Calculated properties

| crystal | system | functional | remark | ¹⁷O quadrupole coupling constant (C_Q) [MHz] |
|---|---|---|---|---|
| a-InGaZnO₄ model prepared by cooling at 3 K/ps | O atom (bonded to 2 In and 2 Zn; 3.70 Å from the defect) at an O vacancy (charge +2; the missing O was bonded to 1 In, 1 Ga and 1 Zn; nearest metals Ga at 2.2 Å, In at 2.3 Å, Zn at 2.3 Å, Zn at 2.7 Å and Zn at 3.2 Å) | LAK on r2SCAN geometries | such values missed their lab check; a learned potential made the glass | 2.01 |